First-principles data

## FeB-type HfSi (space group Pnma), (110) surface
r2SCAN results
WF: 3.75 eV

## SrRu2O4 (space group P21/m), (10-1) surface
r2SCAN results
WF: 3.81 eV

## PdReN2 (10-12) surface (space group P6_3/mmc, hexagonal)
r2SCAN results
WF: 5.16 eV

## CaInTe2 (110) surface (space group P4/mmm, tetragonal)
r2SCAN+rVV10 results
WF: 4.16 eV

## Ta3AuC2 (0001) surface (space group P-3m1, trigonal)
r2SCAN results
WF: 4.83 eV

## Mo3N5 (023) surface (space group Cmcm, orthorhombic)
r2SCAN+rVV10 results
WF: 4.93 eV

## MgRhGa2 (111) surface (space group Cmcm, orthorhombic)
r2SCAN results
WF: 4.12 eV

## Na2NiCuAl4Si2 (001) surface (space group I4/mmm, tetragonal), spin polarization neglected
r2SCAN results
WF: 2.26 eV

## Pb3Ir2Te3 (10-11) surface (space group R-3, rhombohedral)
r2SCAN+rVV10 results
WF: 4.53 eV

## Fe2Pd5Pt2 (space group C2/m), (001) surface
r2SCAN results
WF: 4.84 eV

## Heusler MgNi2In (221) surface (space group Fm-3m, cubic), spin polarization neglected
r2SCAN results
WF: 4.02 eV

## SrPd2Bi2 (100) surface (space group P4/nmm, tetragonal)
r2SCAN results
WF: 3.91 eV

## W3BC (001) surface (space group Cmcm, orthorhombic)
r2SCAN results
WF: 4.35 eV

## TaNbB2 (120) surface (space group Pmn2_1, orthorhombic)
r2SCAN results
WF: 4.31 eV

## Sr2CoGeO6 (111) surface (space group P4/mmm, tetragonal)
r2SCAN results
WF: 5.93 eV

## Sb7Te (20-1) surface (space group C2/m, monoclinic)
r2SCAN+rVV10 results
WF: 4.55 eV